With DFT-PBEsol, we obtain for AgGaTe2 [I-42d, no. 122] (under biaxial strain of -1.5% in the (110) plane) an energy relative to the unstrained cell of 3.423 meV/atom and a mean in-plane stress, positive in tension of -1.228 GPa.

With mBEEF, we obtain for AgSnSb2 [Cmmm, no. 65] a mean Fermi velocity of 8.808 10⁵ m/s.

Calculations on Sc2GeSe [R-3m, no. 166] (+2.25% [0001]/[1-100] shear strain) with DFT-r2SCAN yield a density of states within about 0.2 eV of the Fermi level of 0.160 states/eV per atom, a mean Fermi velocity of 5.555 10⁵ m/s, an energy relative to the unstrained cell of 2.090 meV/atom and a shear stress of 1.446 GPa.

With PET-OMAD-S (machine-learned potential), we obtain for WSi3C4 [Amm2, no. 38] a lowest optical phonon at the zone centre (negative if imaginary) of 126.4 cm⁻¹.

With HSE03, we obtain for MgYAlSn2 [P3m1] a density of states within about 0.2 eV of the Fermi level of 0.154 states/eV per atom, a shear modulus (Hill average) of 31.48 GPa, a Young's modulus (Hill average) of 79.60 GPa, an elastic constant C11 of 101.4 GPa, an elastic constant C12 of 40.71 GPa and an elastic constant C13 of 32.11 GPa.

With HSEsol, we obtain for MnRh [Pm-3m] (+2.4% biaxial strain in the (110) plane) a net moment of 2.44 μB/atom.

Calculations on HfSeH2 [R3m, no. 160] (-2.25% (0001) biaxial strain, out-of-plane dimension fixed) with DFT-HSE06 yield a mean distance to the nearest neighbour of 2.139 Å, a shortest distance from Se to its first shell of neighbours of 2.572 Å and a longest distance from Se to its first shell of neighbours of 3.139 Å.

With r2SCAN+rVV10, we obtain for TiRhCoNi [Pmmm, no. 47] a calculated band gap of 0.00 eV.

With DFT-r2SCAN, we obtain for Nb5Ga [P2/m] (-1.5% uniaxial strain along [100]) a volume of 17.4 Å³/atom.

With DFT-r2SCAN, we obtain for AgZn2I5 [P1, no. 1] (at a pressure of 1.5 GPa) a longest distance from I to its first shell of neighbours of 3.044 Å and a change in volume of -11.93 %.

Calculations on TiVCo2P2 [P-4m2, no. 115] with DFT-r2SCAN (remark: without LO-TO splitting) yield a top optical phonon of 391 cm-1.

Calculations on Ge6SiC [P3m1, no. 156] (under biaxial strain of -0.75% in the (0001) plane) with DFT-PBEsol yield a density of states within about 0.2 eV of the Fermi level of 0.096 states/eV per atom, an energy relative to the unstrained cell of 1.286 meV/atom and a mean in-plane stress, positive in tension of -1.431 GPa.

With DFT-r2SCAN, we obtain for ScInAlN3 [P3m1] (-1% biaxial strain in the (0001) plane) a volume of 10.6 Å³/atom.

With DFT (LDA), we obtain for SrTl [Pm-3m, no. 221] a density of states within about 0.2 eV of the Fermi level of 0.568 states/eV per atom and a mean Fermi velocity of 7.560 10⁵ m/s.

Calculations on Sr2Zn2In2Al3Ga [C2, no. 5] (at the lattice parameters of Sr2Zn2In2Cd3Ga) with DFT-PBEsol (remark: without LO-TO splitting) yield a top optical phonon of 285 cm-1.

With rVV10, we obtain for ordered Ge0.5Sn0.5S [Amm2, no. 38] a lowest optical phonon at the zone centre (negative if imaginary) of -137.1 cm⁻¹.

Calculations on BaHfSe3 [R-3c, no. 167] with MACE-MPA-0 (machine-learned potential) yield an elastic constant C11 of 89.74 GPa, an elastic constant C12 of 53.58 GPa, an elastic constant C13 of 37.93 GPa, an elastic constant C33 of 73.27 GPa and an elastic constant C44 of -10.94 GPa.

Calculations on L12 Fe3Pt [Pm-3m] (-1.5% biaxial strain in the (111) plane) with DFT-r2SCAN yield a lattice constant a of 3.739 Å, a density of 11.53 g/cm³, a mean distance to the nearest neighbour of 2.608 Å, a shortest distance from Fe to its first shell of neighbours of 2.608 Å, a longest distance from Fe to its first shell of neighbours of 2.680 Å and a strain normal to the (111) plane of 2.543 %. In experiments on unstrained Fe3Pt (L1_2, Pm-3m), a = 3.73 Å (ordered, below 850 C).

Calculations on TiTaGaC [P-3m1] (+1.5% biaxial strain in the (0001) plane) with r2SCAN+SOC yield a density of states within about 0.2 eV of the Fermi level of 0.310 states/eV per atom, an energy relative to the unstrained cell of 6.798 meV/atom and a mean in-plane stress, positive in tension of 5.120 GPa.

With DFT-PBEsol, we obtain for MnRh2Al [Fm-3m, no. 225] a net moment of 1.01 μB/atom.

With MACE-MPA-0 (machine-learned potential), we obtain for TiMnAlGa [I4/mmm, no. 139] an energy of formation of -0.34 eV/atom.

With AFQMC, we obtain for cubic SrF2 [Fm-3m, no. 225] a bulk modulus of 77 GPa. Experiment gives it a bulk modulus of 74 GPa.

With r2SCAN+SOC, we obtain for HfZrRu2Bi2 [P-4m2, no. 115] a volume of 21.9 Å³/atom.

With DFT-r2SCAN, we obtain for ordered Sn0.2Ge0.8 [Imma, no. 74] (under biaxial strain of +2.4% in the (100) plane) a volume of 26.1 Å³/atom.